{"compound": "ErLiSe2", "space_group": "R-3m, no. 166", "method": "HSE06", "remark": "4f levels left out", "computed least direct gap [eV]": 3.69}
{"compound": "NH6F3", "space_group": "Imm2, no. 44", "method": "HSE06", "computed least direct gap [eV]": 9.38}
{"compound": "FeVF6", "space_group": "R-3", "method": "HSE06", "computed least direct gap [eV]": 2.72, "density [g/cm³]": 3.41}
{"compound": "elpasolite ScNaCs2Br6", "method": "r2SCAN", "computed least direct gap [eV]": 3.56}
{"compound": "CoRbO2", "space_group": "Pna2_1, no. 33", "method": "HSE06", "computed least direct gap [eV]": 3.17, "density [g/cm³]": 4.39, "measured": "CoRbO2 (orthorhombic, Pbca): density 4.46 g/cm³ (powder, directly measured, not X-ray density)"}
{"compound": "TaSrTlO4", "space_group": "P4/nmm, no. 129", "method": "HSE06", "computed least direct gap [eV]": 3.71, "density [g/cm³]": 7.97, "energy above competing phases [meV/atom]": 56}
{"compound": "arsenopyrite-type RhP2", "space_group": "P21/c", "method": "r2SCAN", "computed least direct gap [eV]": 0.84}
{"compound": "Pb(OH)2 (lead(II) hydroxide)", "space_group": "Aea2, no. 41", "method": "HSE06", "computed least direct gap [eV]": 3.97}
{"compound": "CaMnO2", "space_group": "I41/amd", "method": "r²SCAN+U", "computed least direct gap [eV]": 3.27}
{"compound": "BiLaO2Te", "space_group": "P3m1, no. 156", "method": "HSE06", "computed least direct gap [eV]": 2.51}
{"compound": "MgBa2F6", "space_group": "Fm-3m, no. 225", "method": "HSE06", "computed least direct gap [eV]": 8.72}
{"compound": "SrBe4O5", "space_group": "P1", "method": "r²SCANh", "computed least direct gap [eV]": 5.53, "density [g/cm³]": 3.54, "energy above competing phases [meV/atom]": 22}
{"compound": "La4N3F3", "space_group": "Pmma", "method": "HSE06", "computed least direct gap [eV]": 1.02}
{"compound": "NbLuCa2O6", "space_group": "P2_1/c, no. 14", "method": "PBE", "computed least direct gap [eV]": 3.37}
{"compound": "CrO2F2 (chromyl fluoride)", "space_group": "Fmm2, no. 42", "method": "HSE06", "computed least direct gap [eV]": 4.40}
{"compound": "Bi2Sr5Te2S6", "space_group": "P-3m1, no. 164", "method": "HSE06", "computed least direct gap [eV]": 1.60}